compound, space group, case, functional, remark, distance between P and its 3 nearest Ga neighbours [Å], P–Ga bond-stretching force constant (3 nearest Ga neighbours) [eV/Å²], minimum phosphorus–indium separation r_min [Å], P–In stretching force constant for the nearest In atom [eV/Å²], minimum phosphorus–zinc separation r_min [Å], P–Zn stretching force constant for the nearest Zn atom [eV/Å²]
zinc indium gallium oxide ZnInGaO4, No. 160, "phosphorus-on-oxygen substitution, modeled as an ordered structure, defect of charge -1 at the oxygen site surrounded by 3 Ga and 1 Zn atoms", HSE, its small supercell probably lowers the symmetry, 2.18, 13.7, 2.47, 8.1, 2.93, -0.2